crystal & space group & case & functional & remark & result \\
\hline
Hg$_{2}$MgTe$_{3}$ & No. 164 & - & PET-OMat-S (machine-learned potential) & - & lowest Γ-point phonon frequency excluding acoustic modes (imaginary reported as negative) -49.32 1/cm \\
Ti$_{4}$B$_{2}$SnPb & No. 10 & - & r2SCAN meta-GGA & - & average B-site bond length (6 nearest neighbors) 2.213 angstrom \\
CoNiP & P4/nmm & - & DFT-LDA & doubtful: the average over energy may be far from the value at the Fermi level itself, and can even change the other way & average DOS within approximately ±0.2 eV of the Fermi level 0.214 states/eV per atom \\
Ta$_{2}$TiVC$_{3}$ & No. 8 & - & PET-OMat-S (machine-learned potential) & - & bulk modulus B 223 GPa \\
NaAgMnTe$_{2}$ & No. 8 & - & DFT (PBEsol) & doubtful & hole conductivity effective mass (directional harmonic mean) 0.304 mₑ \\
HMnOBr & Cmc21 & - & GW (G₀W₀@r2SCAN) & - & computed bandgap 4.2 eV \\
La$_{2}$Pd$_{4}$Sn$_{3}$Si & No. 115 & - & MS-PBEl & - & average DOS within approximately ±0.2 eV of the Fermi level 0.518 states/eV per atom \\
Nb$_{5}$Mn$_{4}$Rh & No. 123 & - & DFT (PBEsol) & doubtful: two programs disagree under PBEsol & index of refraction at 589 nm 4.663; k at 589 nm 4.718 \\
Na2BeGeP2 & P3m1 & - & r2SCAN0 & - & computed bandgap 2.8 eV \\
C$_{10}$Br$_{8}$N$_{2}$ & No. 14 & at 1 GPa & MACE-MPA-0+D3(BJ) (machine-learned potential) & - & volume 21 Å3/atom \\
ZnGa$_{3}$ & No. 123 & +1.5% uniaxial strain along [110] & r2SCAN meta-GGA & - & average DOS within approximately ±0.2 eV of the Fermi level 0.371 states/eV per atom; mean Fermi velocity ⟨v$_{F}$⟩ 12.64 10⁵ m/s; uniaxial normal stress (compression negative) 1.131 GPa \\
SrPdSn$_{3}$ & No. 107 & - & PET-OMat-S (machine-learned potential) & - & elastic stiffness constant C$_{44}$ 13.87 GPa; polycrystalline Poisson's ratio ν (Hill average) 0.379; polycrystalline longitudinal sound velocity 3.327 km s⁻¹; polycrystalline shear wave velocity 1.467 km s⁻¹; elastic Debye temperature θ$_{D}$ 164.2 K \\